GeSi2 [Imma], (010) surface, 17.5 Å film, hydrogen-capped by DFT-PBEsol → centre-to-centre vertical distance between the film's highest and lowest atoms other than hydrogen 15.58 Å, minimum interatomic distance excluding H atoms 2.350 Å
fluorite cadmium fluoride by DFT-PBE → formation energy -2.2 eV atom⁻¹; vs measured: formation enthalpy = -700.4 kJ/mol (298 K, fluorine bomb calorimetry)
TaWS4 [Cm], sheet, 1 layer by rev-vdW-DF2 → work function Φ 5.9 eV
(001)-oriented CsBSe₃ surface [P2₁/c], 11.8-Å-thick slab by PBE0@PBE → calculated lowest direct bandgap 3.314 eV
VSeTe [P-3m1] by rev-vdW-DF2 → total magnetic moment per atom 0.3 Bohr magnetons per atom
(11-20)-oriented PbSi₉ surface [R3m], 5.9-Å-thick slab by DFT-r2SCAN → VBM depth below vacuum 4.1 eV
Ge₂SiN₄ [R3m] by DFT-r2SCAN → mean clamped-ion dielectric constant 5.828, zero-frequency electronic refractive index (directional average) 2.414
Mg₂Zn₃CdO₆ [Cm] by DFT-PBEsol → formation energy -1.8 eV atom⁻¹